Simulation summary

Crystal; System; Method; Remark; Result
H-terminated 4H-SiC(0001) (one H per surface Si atom); etch step (*C)3Si• + CH3Cl(g) → (*C)3SiCl + CH3(g) (the dangling bond taking Cl from CH3Cl), periodic slab with a lateral area of 0.98 nm²; r2SCAN+rVV10; on the hexagonally stacked one of this polytype's two terraces; "Si-Cl distance at the transition state (a bond that the reaction forms) 2.63 Å; Cl-C distance at the transition state (a bond that the reaction breaks) 1.91 Å"
α-cristobalite SiO₂ cut along the (101) plane and hydroxylated to 4.9 Q³ Si–OH groups per nm²; "etch step (*O)2SiCl2 + HCl(g) → (*O)SiCl3 + *OH (HCl breaking the Si-O back bond; once the site has reacted with 1 HCl), periodic slab with a lateral area of 1.63 nm²"; r2SCAN+rVV10; -; "Si-Cl distance at the transition state (a bond that the reaction forms) 2.48 Å; O-H distance at the transition state (a bond that the reaction forms) 1.07 Å; Cl-H distance at the transition state (a bond that the reaction breaks) 1.71 Å; Si-O distance at the transition state (a bond that the reaction breaks) 1.78 Å"